First-principles data

r²SCAN predicts that Mn2Pd8Si (Immm, no. 71) has a DOS at the Fermi level of 0.29 per eV per atom.